Computed values

compound; symmetry; method; result
wurtz-kesterite Li2ZnGeSe4; -; r²SCAN; specific heat capacity at constant volume c_V (T = 298 K) 0.390 kJ/(kg K)
CaY2S4; Pnma; r²SCAN; "Ca RMS displacement per axis at 298 K 0.103 angstrom; Y RMS displacement per axis at 298 K 0.087 angstrom; S RMS displacement per axis at 298 K 0.090 angstrom"